Computed values

C4H7AgN2O3 in C2221 by r2SCAN+rVV10 shifted to the HSE06 gap → refractive index in the long-wavelength limit 1.73, ε_∞ 2.98, real part of the complex refractive index at 589 nm 1.75, long-wavelength birefringence 0.042, 589 nm birefringence 0.042, Abbe's number 41
Tb2Fe2Si2C in C2/m by r²SCAN → elastic stiffness constant C46 5.3 GPa
intermetallic Zr6RuBi2 in P-62m by r²SCAN → average Bader volume of Zr 18.5 Å3, average Bader volume of Ru 27.6 Å3, average Bader volume of Bi 32.4 Å3
La3Ga in P21/m by r²SCAN → Ga-site V_zz -4.10 ×10²¹ V/m², η of the EFG at Ga 0.49, magnitude of the Ga quadrupole coupling constant 17.0 MHz, highest NQR transition frequency for Ga 8.81 MHz
chromium nickel boride CrNi2B4 in Immm by r²SCAN → B–B nearest-neighbor distance 1.72 angstrom, shortest Ni–B distance 2.08 angstrom, shortest Cr–B distance 2.27 angstrom
thallium rhodium fluoride Tl3RhF7 in P1 by HSE06 → calculated band gap E_g 0.8 eV
intermetallic Ca2Cu in Pnma by r²SCAN → calcium 3d density of states at the Fermi energy per eV per calcium atom 0.61, copper 3d density of states at the Fermi energy per eV per copper atom 0.048
scandium oxide Sc4O in Cmce by r²SCAN → elastic stiffness constant C11 143 GPa, elastic stiffness constant C12 46.9 GPa, elastic stiffness constant C13 57.5 GPa, elastic stiffness constant C22 149 GPa, elastic stiffness constant C23 35.5 GPa, elastic stiffness constant C33 149 GPa